Simulation summary

## NiPt (Pm-3m), at 1.5 GPa
DFT-r2SCAN results
remark: doubtful: it includes the strain energy of another functional's geometry
enthalpy relative to the CuPt type structure: 92.34 meV/atom

## WMo (Cmmm), at 6 GPa
WC results
remark: doubtful: it includes the strain energy of another functional's geometry
enthalpy relative to the CuPt type structure: -415.1 meV/atom